First-principles data

| compound | symmetry | functional | K$_{0}$ [GPa] |
|---|---|---|---|
| Sb$_{8}$Se$_{3}$ | R$\bar{3}$m | r2SCAN+rVV10 | 38 |
| Zr5Pb3Sn | P63/mcm | r2SCAN meta-GGA | 104 |